First-principles data

Within WC, rock-salt ZnO (space group Fm-3m, cubic) is found to have a theoretical band gap of 0.85 eV. When ZnO (phase not stated) is measured, the band gap is 3.2 eV (near room temperature).

Within HSE06, Hf<sub>2</sub>Ge (space group I4/mcm, tetragonal) (uniaxially strained by +1% along [110], zero transverse strain) is found to have a density of states within about 0.2 eV of the Fermi level of 0.340 states/eV per atom, an energy relative to the unstrained cell of 1.441 meV/atom and a uniaxial stress, positive in tension of 2.487 GPa.